First-principles data

Ir₂Zn₂Ga (space group P4/mbm, tetragonal), 193Ir Mössbauer resonance by r2SCAN -> Ir isomer shift relative to Ir metal -0.54 mm/s
Y₈IrGe₃Te₄ (space group R3̄m, rhombohedral), 193Ir Mössbauer resonance by r²SCAN+rVV10 -> Ir isomer shift relative to Ir metal 3.21 mm/s
SrCa₂Ir (space group Pnma, orthorhombic), 193Ir Mössbauer resonance by r2SCAN -> Ir isomer shift relative to Ir metal 2.00 mm/s
Ti6IrPt5 (space group C2/m), 193Ir Mössbauer spectrum by r2SCAN -> Ir isomer shift relative to Ir metal 1.09 mm/s
NiIrSn₂ (space group P3̄m1, trigonal), 193Ir Mössbauer resonance by r2SCAN -> Ir isomer shift relative to Ir metal 0.14 mm/s
CaIrB (space group P-6m2), 193Ir Mössbauer spectrum by r2SCAN -> Ir isomer shift relative to Ir metal 2.33 mm/s
Sr₂IrAgN (space group P4/mmm, tetragonal), 193Ir Mössbauer resonance by r2SCAN -> Ir isomer shift relative to Ir metal 1.51 mm/s
ScIr₂Zn (space group P4/mmm, tetragonal), 193Ir Mössbauer resonance by r2SCAN -> Ir isomer shift relative to Ir metal 0.20 mm/s
Sr₂RhIrAl₄ (space group Amm2, orthorhombic), 193Ir Mössbauer resonance by r2SCAN -> Ir isomer shift relative to Ir metal 1.20 mm/s
BaIrIn (space group P21/c), 193Ir Mössbauer spectrum by r2SCAN -> Ir isomer shift relative to Ir metal 0.82 mm/s
CoIrTe4 (space group P2/m), 193Ir Mössbauer spectrum by r²SCAN+rVV10 -> Ir isomer shift relative to Ir metal -0.37 mm/s
Ba8IrIn2 (space group C2/m), 193Ir Mössbauer spectrum by r2SCAN -> Ir isomer shift relative to Ir metal 2.03 mm/s
Fe6NiIr (space group P4/mmm), 193Ir Mössbauer spectrum by r2SCAN -> Ir isomer shift relative to Ir metal 0.90 mm/s
SrIrAlSi₂ (space group I4̄m2, tetragonal), 193Ir Mössbauer resonance by r2SCAN -> Ir isomer shift relative to Ir metal -0.09 mm/s
Na₂TlIrCl₈ (space group P2/m, monoclinic), 193Ir Mössbauer resonance by r²SCAN+rVV10 -> Ir isomer shift relative to Ir metal -1.83 mm/s
BaIr₆Ga₁₂ (space group R3̄m, rhombohedral), 193Ir Mössbauer resonance by r2SCAN -> Ir isomer shift relative to Ir metal -0.13 mm/s
YIrPtGe₂ (space group P4/nmm, tetragonal), 193Ir Mössbauer resonance by r2SCAN -> Ir isomer shift relative to Ir metal -0.56 mm/s
Hf₃IrZn₂ (space group P3̄m1, trigonal), 193Ir Mössbauer resonance by r2SCAN -> Ir isomer shift relative to Ir metal 1.68 mm/s
ScIrPtSn (space group F4̄3m, cubic), 193Ir Mössbauer resonance by r2SCAN -> Ir isomer shift relative to Ir metal -0.16 mm/s, nuclear quadrupole splitting of Ir 0.00 mm/s
HfZrRhIr (space group F4̄3m, cubic), 193Ir Mössbauer resonance by r2SCAN -> Ir isomer shift relative to Ir metal 1.99 mm/s, nuclear quadrupole splitting of Ir 0.00 mm/s
NdIr₃B₂ (space group P6/mmm, hexagonal), 193Ir Mössbauer resonance by r2SCAN -> Ir isomer shift relative to Ir metal -0.01 mm/s
Ba₂LuIrO₆ (space group Fm3̄m, cubic), 193Ir Mössbauer resonance by r2SCAN -> Ir isomer shift relative to Ir metal -0.13 mm/s, nuclear quadrupole splitting of Ir 0.00 mm/s
LaMgIr2Ga2 (space group P-3m1), 193Ir Mössbauer spectrum by r2SCAN -> Ir isomer shift relative to Ir metal 1.13 mm/s
Y₂IrAu₃Ga₄ (space group P4̄m2, tetragonal), 193Ir Mössbauer resonance by r2SCAN -> Ir isomer shift relative to Ir metal -0.56 mm/s
W₂IrPt (space group Pmm2, orthorhombic), 193Ir Mössbauer resonance by r2SCAN -> Ir isomer shift relative to Ir metal 0.76 mm/s
YNb2Ir2 (space group I4/mmm), 193Ir Mössbauer spectrum by r2SCAN -> Ir isomer shift relative to Ir metal 2.76 mm/s
VMnIrAl (space group F4̄3m, cubic), 193Ir Mössbauer resonance by r2SCAN -> Ir isomer shift relative to Ir metal 1.10 mm/s, nuclear quadrupole splitting of Ir 0.00 mm/s
TaRh₂Ir (space group P4/mmm, tetragonal), 193Ir Mössbauer resonance by r2SCAN -> Ir isomer shift relative to Ir metal 0.89 mm/s
La6IrSe5 (space group C2/m), 193Ir Mössbauer spectrum by r²SCAN+rVV10 -> Ir isomer shift relative to Ir metal 3.52 mm/s
IrPd2Zn5 (space group I4/mmm), 193Ir Mössbauer spectrum by r2SCAN -> Ir isomer shift relative to Ir metal -0.79 mm/s
Y₂IrSn (space group P2₁/m, monoclinic), 193Ir Mössbauer resonance by r2SCAN -> Ir isomer shift relative to Ir metal 2.05 mm/s
Ti₆IrPt (space group Pm3̄, cubic), 193Ir Mössbauer resonance by r2SCAN -> Ir isomer shift relative to Ir metal 1.96 mm/s